Calculations on AgBiP2Se6 [R-3] with r²SCAN0 yield a formation energy of -0.28 eV/atom. Calculations on cubic Bi12SiO20 [I23] with BEEF-vdW yield a formation energy of -1.39 eV/atom.